Computed values

- ZnInNO (space group Pca21), (100) surface, 8.8 Å film: DFT (r2SCAN) VBM depth below vacuum 5.50 eV